According to r2SCAN on r2SCAN+rVV10 geometries, a surface Ir atom (bonded to H and 9 Ir; level with the adsorbate-free surface's top heavy atom; one of 2 alike) beside reacted SiH2Cl2 (split into Cl2Si (on Ir) and 2 × H (on Ir)) on clean (111) surface of iridium (0.98 nm⁻² coverage) (remark: other products may be lower) has a Bader charge on Ir in the ground state of -0.05 e and a Bader charge of Ir with the core hole (hole charge included) of -0.20 e.